First-principles data

Al3 Co1 Ni2 Pt2 (R3m, #160) by r²SCAN => electronic density of states near the Fermi level (within about 0.4 eV) 0.837 states/eV per atom, spin polarization near E_F -44.86 %, maximum site-projected spin moment 1.870 μB
Cu1 Ni1 Pd1 Ta1 (Pmm2, #25), (2,2) superlattice by vdW-DF2 => electronic density of states near the Fermi level (within about 0.4 eV) 0.583 states/eV per atom
MgAu2Al (P63/mmc) by optB88-vdW => electronic density of states near the Fermi level (within about 0.4 eV) 0.219 states/eV per atom
Cr1 Ni3 (P4/mmm, #123) by vdW-DF-cx => electronic density of states near the Fermi level (within about 0.4 eV) 1.485 states/eV per atom
Hf1 Ru1 Sc1 (Pmma, #51), (2,2) superlattice by GGA-PBEsol => electronic density of states near the Fermi level (within about 0.4 eV) 0.802 states/eV per atom
Na1 Sm1 Te2 (R-3m, #166) by r²SCAN => electronic density of states near the Fermi level (within about 0.4 eV) 1.074 states/eV per atom, spin polarization near E_F 63.80 %, maximum site-projected spin moment 5.168 μB
NiZn3 (I4/mmm) by AM05 => electronic density of states near the Fermi level (within about 0.4 eV) 0.302 states/eV per atom
Cu2 La1 Li1 P2 (P-3m1, #164) by DFT-LDA => electronic density of states near the Fermi level (within about 0.4 eV) 0.113 states/eV per atom